Compound & Symmetry & System & Method & Calculated min. direct gap [eV] \\
\hline
sodium cadmium phosphate & I$\bar{4}$, #82 & (100) in-plane biaxial strain of +3%, no out-of-plane cell relaxation & rVV10 & 3.181 \\